{"compound": "HfTe3", "space_group": "P21/m", "method": "r2SCAN+rVV10", "D_calc [g/cc]": 8.00, "ΔE vs. competing phases [meV per atom]": 13, "crystal binding energy relative to isolated atoms [eV per atom]": 4.28, "DOS(EF) [per eV per atom]": 0.30}
{"compound": "CsGaH3", "space_group": "C2/m", "method": "DFT-r2SCAN", "total magnetic moment per atom [μ_B/atom]": 0.0}
{"compound": "CaYOs2Si2", "space_group": "P4mm", "method": "DFT-PBE", "formation energy [eV per atom]": -0.5}
{"compound": "Cs2NiO2", "space_group": "I4/mmm", "method": "DFT-HSE06", "calculated E_gap [eV]": 4.2}